| Compound | Space group | Functional | Result |
|---|---|---|---|
| Y6Pd2Ag | Immm | r2SCAN | σ_abs/V for a small spherical nanoparticle in water at λ = 400–700 nm 24 μm²/μm³; σ_abs/V for a small spherical nanoparticle in water at λ = 700–1350 nm 5.3 μm²/μm³ |
| LaAu4Al8Ge | I4/mmm | r2SCAN | reflectivity for light of wavelength 450 nm 47 %; reflectivity for light of wavelength 550 nm 45 %; reflectivity for light of wavelength 633 nm 42 %; reflectivity for light of wavelength 650 nm 42 % |
| La6IrSe5 | C2/m | r2SCAN+rVV10 | density of states at the Fermi level with spin-orbit coupling 0.61 per eV per atom |
| Sc2CuAu2ZnAl2 | P-4m2 | r2SCAN | resistivity–mean free path product along the worst axis 19.4 ×10⁻¹⁶ Ω m² |
| La2Co2Si2C | C2/m | r2SCAN | La 5d contribution to N(E_F) in states per eV per La atom 0.47; La 4f contribution to N(E_F) in states per eV per La atom 0.099; Co 3d contribution to N(E_F) in states per eV per Co atom 0.67; Si 3p contribution to N(E_F) in states per eV per Si atom 0.28; C 2p contribution to N(E_F) in states per eV per C atom 0.22 |
| Ni5Zn2Al | I4/mmm | r2SCAN | average volume per atom 11.3 A^3/atom |
| LaCu6Au6 | Immm | r2SCAN | σ_abs/V for a small spherical nanoparticle in water at λ = 400–700 nm 21 μm²/μm³; σ_abs/V for a small spherical nanoparticle in water at λ = 700–1350 nm 3.3 μm²/μm³ |
| HfZr2NiPt2Al3 | Amm2 | r2SCAN | C44 84.4 GPa; C55 103 GPa; C66 107 GPa |
| Fe2OF3 | Amm2 | r2SCAN+U | effective mass of electrons 24.00 m_0 |
| BaTb2S4 | Pnma | r2SCAN+rVV10 | a-axis hole mass m_h,a 0.52 m_0; effective mass of holes in the c direction 1.7 m_0; effective hole mass parallel to b 2.4 m_0 |
| RbCaCrCl6 | P-31c | r2SCAN+U+rVV10 | spontaneous magnetization 0.13 T |
| La7Pt5 | C2/m | r2SCAN | CIELAB lightness L* 78; CIE a* -4; b* coordinate in CIELAB colour space 26; chroma (C*_ab) 26 |
| Ba12PtAg6 | R-3 | r2SCAN | Ba 5p orbital occupancy per atom 6.0; centre of gravity of the occupied Ba 5p states with respect to the Fermi energy -14.69 eV; Pt 5d orbital occupancy per atom 9.5; centre of gravity of the occupied Pt 5d states with respect to the Fermi energy -3.41 eV; Ag 4d orbital occupancy per atom 9.9; centre of gravity of the occupied Ag 4d states with respect to the Fermi energy -5.12 eV |
| Ba2H3Cl | P-3m1 | r2SCAN | energy above the convex hull 3 meV atom⁻¹; atomisation energy per atom 3.31 eV per atom; density 4.20 g/cm^3 |
| Y2Pd4ZnGa3 | P-4m2 | r2SCAN | mean Bader atomic volume of yttrium 16.0 Å3; mean Bader atomic volume of palladium 21.6 Å3; mean Bader atomic volume of zinc 14.8 Å3; mean Bader atomic volume of gallium 16.1 Å3 |
| Nb6NiRu | Pm-3 | r2SCAN | shear modulus μ 82.7 GPa; modulus of elasticity 219 GPa; Poisson's ratio (μ) 0.32; density 8.93 g/cm^3; bulk modulus 205 GPa; universal anisotropy 0.64 |
| Li6NiF8 | Fm-3m | r2SCAN+U | enthalpy of formation -2.98 eV per atom |
| Fr3PtO4 | I4/mmm | r2SCAN | mean Bader atomic volume of francium 37.0 Å3; mean Bader atomic volume of platinum 20.3 Å3; mean Bader atomic volume of oxygen 16.2 Å3 |
| Ta3Rh3Pd2 | Pmmm | r2SCAN | Ta 5d orbital occupancy per atom 3.8; centre of gravity of the occupied Ta 5d states with respect to the Fermi energy -2.90 eV; Rh 4d orbital occupancy per atom 8.3; centre of gravity of the occupied Rh 4d states with respect to the Fermi energy -3.11 eV; Pd 4d orbital occupancy per atom 9.1; centre of gravity of the occupied Pd 4d states with respect to the Fermi energy -4.12 eV |
| Ir4PdIn5 | P4/mmm | r2SCAN | C11 283 GPa; C12 111 GPa; C13 157 GPa; C33 222 GPa; C44 79.6 GPa; C66 72.0 GPa |
| PbGaTeO6 | P-31c | r2SCAN | theoretical band gap with SOC 0.00 eV |
| C2H8N10 | P21/c | r2SCAN + SOC | valence-band spin splitting 0.00 meV; valence-band spin-splitting coefficient α 0.00 eV Å; spin-orbit-induced spin splitting in the conduction band 0.00 meV; spin-splitting strength α in the conduction band 0.00 eV Å |
| Zr2N2Te | P63/mmc | r2SCAN | density of states at the Fermi level with spin-orbit coupling 0.09 per eV per atom |
| Fe5Pt6Al | Cmmm | r2SCAN | volume dependence of the magnetic moment, ∂ln m/∂ln V 0.44; bulk modulus 213 GPa |